At the PBE0-D3(BJ)/SMD//B3LYP-D4 level, the aqueous-phase Si–O bond cleavage of Si(NH₂)₂(OH)–OSiH₃ (silicon oxynitride cluster) involving two HF (extra explicit H2O: 3, etchant: 1 mol/L, preassociated, mechanism: associative) (remark: this method missed its lab check; the change with temperature is unreliable; probably overstates the barrier, as another protonated group would leave first) shows a per-bond log10 TST rate (rate in s⁻¹) for 1 M preassociated etchant at T = 80 °C of 0.6.